Simulation summary

In/m-HfO2(-111) (single adatom, clean surface) (not reacted with the substrate) was studied in HSE06+D3(BJ)//r2SCAN+rVV10 (remark: the same calculation in r2SCAN+rVV10 missed its lab check), where its binding energy against the free atom (positive if bound) equals 1.44 eV. Within HSE06+D3(BJ)//r2SCAN+rVV10, a single W adatom on uncoated GaAs(110) (any adsorbate–surface reaction included) (remark: the same calculation in r2SCAN+rVV10 missed its lab check; it reacts with the surface, and a lower structure may well be missing; the program warned about an electronic state) is found to have a binding energy against the free atom (positive if bound) of 3.97 eV. Within r2SCAN+rVV10, an isolated Ag adatom on Cu(100) (not reacted with the substrate) (remark: this method missed its lab check) is found to have a binding energy against the free atom (positive if bound) of 2.84 eV. a single Ag adatom on bare Si(100), with buckled dimers (p(2×2)) (unreacted with the surface) was studied in rev-vdW-DF2 (remark: the same calculation in r2SCAN+rVV10 missed its lab check; may include a change of the surface itself), where its binding energy against the free atom (positive if bound) equals 2.39 eV. an adsorbed Sb monomer on clean TaN(100) (cubic, distorted) (not reacted with the substrate) was studied in PBEsol (remark: the same calculation in r2SCAN+rVV10 missed its lab check; a soft, vacancy-free slab, unlike the real crystal), where its binding energy against the free atom (positive if bound) equals 3.24 eV. a single Ni adatom on monolayer h-BN (unreacted with the surface) was studied in r2SCAN+rVV10 (remark: this method missed its lab check), where its binding energy against the free atom (positive if bound) equals 0.66 eV. Within r2SCAN+rVV10, a single Ir adatom on α-cristobalite SiO2(101) with 4.9 Si-CH3 per nm² (not reacted with the substrate) (remark: this method missed its lab check; rests on an intact structure that is metastable against reacting with the surface) is found to have a binding energy against the free atom (positive if bound) of 0.63 eV. Within PBEsol, an isolated W adatom on O-terminated TiN(111) (a full O monolayer in place of the next N layer) (not reacted with the substrate) (remark: the same calculation in r2SCAN+rVV10 missed its lab check; an idealized termination) is found to have a binding energy against the free atom (positive if bound) of 5.04 eV. an isolated Ag adatom on W(110) (not reacted with the substrate) was studied in RPBE (remark: the same calculation in r2SCAN+rVV10 missed its lab check), where its binding energy against the free atom (positive if bound) equals 2.31 eV. a single Cu adatom on 1L-MoSe2 (not reacted with the substrate) was studied in HSE06+D3(BJ)//r2SCAN+rVV10 (remark: the same calculation in r2SCAN+rVV10 missed its lab check), where its binding energy against the free atom (positive if bound) equals 1.38 eV. Within PBEsol, a single Au adatom on uncoated MgO(100) (not reacted with the substrate) (remark: the same calculation in r2SCAN+rVV10 missed its lab check) is found to have a binding energy against the free atom (positive if bound) of 1.18 eV. a single Ag adatom on monolayer MoS2 (unreacted with the surface) was studied in HSE06+D3(BJ)//r2SCAN+rVV10 (remark: the same calculation in r2SCAN+rVV10 missed its lab check), where its binding energy against the free atom (positive if bound) equals 0.85 eV. Within rev-vdW-DF2, a single Ir adatom on clean α-MoO3(010) (not reacted with the substrate) (remark: the same calculation in r2SCAN+rVV10 missed its lab check) is found to have a binding energy against the free atom (positive if bound) of 4.54 eV. Within PBEsol, a single Mo adatom on hydroxylated α-Al2O3(0001), with 15.3 bridging OH per nm² (unreacted with the surface) (remark: the same calculation in r2SCAN+rVV10 missed its lab check; rests on an intact structure that is metastable against reacting with the surface) is found to have a binding energy against the free atom (positive if bound) of 0.43 eV. a single Rh adatom on bare GaN(10-10) (unreacted with the surface) was studied in rev-vdW-DF2 (remark: the same calculation in r2SCAN+rVV10 missed its lab check), where its binding energy against the free atom (positive if bound) equals 3.42 eV. Within PBEsol, a single Ag adatom on bare TaC(100) (unreacted with the surface) (remark: the same calculation in r2SCAN+rVV10 missed its lab check) is found to have a binding energy against the free atom (positive if bound) of 1.82 eV. Within PBEsol, an isolated Rh adatom on Ti(0001) (not reacted with the substrate) (remark: the same calculation in r2SCAN+rVV10 missed its lab check; includes a change of the slab's own moment; the program warned about an electronic state; the slab's magnetism may be an artefact) is found to have a binding energy against the free atom (positive if bound) of 7.66 eV. a single Au adatom on bare Ge(100), with buckled dimers (p(2×2)) (unreacted with the surface) was studied in PBEsol (remark: the same calculation in r2SCAN+rVV10 missed its lab check; may include a change of the surface itself), where its binding energy against the free atom (positive if bound) equals 2.98 eV. a single Ta adatom on Mo(110) (unreacted with the surface) was studied in RPBE (remark: the same calculation in r2SCAN+rVV10 missed its lab check), where its binding energy against the free atom (positive if bound) equals 6.41 eV. Within HSE06+D3(BJ)//r2SCAN+rVV10, a single Sn adatom on uncoated AlN(10-10) (not reacted with the substrate) (remark: the same calculation in r2SCAN+rVV10 missed its lab check) is found to have a binding energy against the free atom (positive if bound) of 2.92 eV. Within RPBE, Al/Ru(0001) (single adatom, 1 ML H in fcc hollows) (not reacted with the substrate) (remark: the same calculation in r2SCAN+rVV10 missed its lab check) is found to have a binding energy against the free atom (positive if bound) of 2.34 eV. Within rev-vdW-DF2, a single Cu adatom on Si0.5Ge0.5(100)-(2×1), with one H on each dimer atom (not reacted with the substrate) (remark: the same calculation in r2SCAN+rVV10 missed its lab check; an atom lies within the surface) is found to have a binding energy against the free atom (positive if bound) of 1.74 eV. a single Ru adatom on 1L-WSe2 (not reacted with the substrate) was studied in rev-vdW-DF2 (remark: the same calculation in r2SCAN+rVV10 missed its lab check), where its binding energy against the free atom (positive if bound) equals 2.52 eV. a single Ru adatom on 4H-SiC(0001), with one H on each top Si atom (any adsorbate–surface reaction included) was studied in r2SCAN+rVV10 (remark: this method missed its lab check; it reacts with the surface, and a lower structure may well be missing), where its binding energy against the free atom (positive if bound) equals 3.07 eV. a single Ir adatom on β-Si3N4(10-10) with 4.5 NH2 and 4.5 NH per nm² (not reacted with the substrate) was studied in PBEsol (remark: the same calculation in r2SCAN+rVV10 missed its lab check; an atom lies within the surface; rests on an intact structure that is metastable against reacting with the surface), where its binding energy against the free atom (positive if bound) equals 3.45 eV. Mo on 1L 1T-PtSe2 (one adsorbed atom) (not reacted with the substrate) was studied in rev-vdW-DF2 (remark: the same calculation in r2SCAN+rVV10 missed its lab check; rests on an intact structure that is metastable against reacting with the surface), where its binding energy against the free atom (positive if bound) equals 2.32 eV. an isolated W adatom on Rh(111) (not reacted with the substrate) was studied in PBEsol (remark: the same calculation in r2SCAN+rVV10 missed its lab check), where its binding energy against the free atom (positive if bound) equals 7.27 eV.